Task: estimate the r²SCAN result for GB diffusion of Cu in the Σ5 (310)[001] symmetric tilt GB of fcc Au (remark: this method missed its lab check; may depend on the cell's width).
Answer: Em of the Cu–vacancy complex on Au sites, ∥ [13̄0] 0.52 eV